DFT results

Within harmonic transition-state theory on r2SCAN+rVV10//rev-vdW-DF2, NH3* dissociation to NH2* and H* on Ir(211) with 1.6 preadsorbed methylcyclopentadienyl groups per nm² (1.82 nm² cell) (remark: the same calculation in rev-vdW-DF2 missed its lab check on clean surfaces' barriers; any barrier to entering the layer is left out) is found to have a common logarithm of the reaction probability per surface collision from the gas phase at 300 °C, layer blocking not included of 0.0.